1. LaCu$_{3}$O$_{4}$ (Pm$\bar{3}$n): r2SCAN+U ε$_{1}$ at 633 nm 4.4, absorptive part ε$_{2}$ of the complex permittivity for 633 nm light 0.23
2. CuAuSb4 (P21/c): DFT-r2SCAN cell volume per atom 23.8 Å³/atom
3. Mg5Ag (P4/mmm): DFT-r2SCAN ε$_{1}$ at 633 nm -31, absorptive part ε$_{2}$ of the complex permittivity for 633 nm light 13
4. MgMnF$_{6}$ (R$\bar{3}$): r2SCAN+U ab-plane effective electron mass 7.5 m_e, electron mass parallel to the c-axis 4.2 m_e